Simulation summary

## intermediate for breaking the Ge-Si bond of GeH₂(SiH₃)-SiH₃ by HF with H₃O⁺ in water, with GeH₂(SiH₃)-SiH₃ as a cluster model of SiGe, 3 further explicit waters, etchant at 1 mol/L, its parts already together, dissociative path; at this point: with the bond broken and nothing in its place
ωB97M-V/SMD//B3LYP-D4 results
Ge-Si WBO (bond to leaving group): 0.18
intrinsic atomic orbital (IAO) charge on the Ge center: 0.51 e
IAO charge on the leaving Si: 0.78 e